Simulation summary

Calculations on MgS2O7 [P21] with DD-r²SCANH yield a bandgap difference (lowest direct − fundamental, DD-r2SCANH) of 0.00 eV.
With DD-r²SCANH with spin-orbit coupling, we obtain for cubic HfPbBa$_2$O$_6$ [Fm-3m] a bandgap difference (lowest direct − fundamental, DD-r2SCANH) of 0.14 eV.
With DD-r²SCANH with spin-orbit coupling, we obtain for Cs4BiH [Cmc21] a bandgap difference (lowest direct − fundamental, DD-r2SCANH) of 0.25 eV.
Calculations on monoclinic GaSeBr [P2$_1$/c] with DD-r²SCANH with spin-orbit coupling yield a bandgap difference (lowest direct − fundamental, DD-r2SCANH) of 0.00 eV.
Calculations on CsMgCl3 [P63/mmc] with DD-r²SCANH with spin-orbit coupling yield a bandgap difference (lowest direct − fundamental, DD-r2SCANH) of 0.00 eV.
With DD-r²SCANH with spin-orbit coupling, we obtain for monoclinic Lu$_2$SbO$_3$Br$_3$ [C2/m] a bandgap difference (lowest direct − fundamental, DD-r2SCANH) of 0.58 eV.
Calculations on hexagonal Mg$_4$OF$_6$ [P6$_3$mc] with DD-r²SCANH yield a bandgap difference (lowest direct − fundamental, DD-r2SCANH) of 0.02 eV.
Calculations on tetragonal AuCsCl$_3$ perovskite with DD-r²SCANH with spin-orbit coupling yield a bandgap difference (lowest direct − fundamental, DD-r2SCANH) of 0.02 eV.